DFT results

ωB97M-V//ωB97X-D3(BJ) run on gas-phase dissociative electron attachment e⁻ + GeHMe3 → GeHMe2⁻ + CH3 (remark: not checked against measurements) finished: thermodynamic energy threshold E_thr at 0 K = 2.12 eV
DFT (r2SCAN) run on amorphous InGaZnO₄, O atom (bonded to 2 Ga and 1 Zn; 1.86 Å from the defect) at interstitial H (charge +1; as a hydroxyl; nearest metals Ga at 2.4 Å, In at 2.6 Å, Ga at 2.8 Å, Ga at 2.9 Å and Zn at 3.0 Å) (remark: not checked against measurements; a learned potential made the glass; includes a lasting rearrangement of the glass; without the cell's charged background, about 0.2 eV higher per unit of positive charge; with the core hole its sign may differ) finished: O 1s binding energy shift in the initial-state approximation, relative to the O mean in the pristine film = 0.14 eV, O 1s BE shift (initial state only, same atom, defective minus pristine) = 0.16 eV